{"formula": "Si", "case": "Pt on a lattice site neighboring the C interstitial, charge -1, spin 1/2, about Cs symmetry, nucleus: Si with 1 C at 1.81 Å and 3 Si at 2.34 to 2.42 Å, 1.81 Å from the atom with the most spin", "xc": "DD-PBE0 on HSE06 geometries", "remark": "the isotropic part lacks core polarization", "isotropic ²⁹Si hyperfine coupling a [MHz]": 26.8, "axial ²⁹Si hyperfine coupling b (A∥ = a + 2b) [MHz]": -0.43}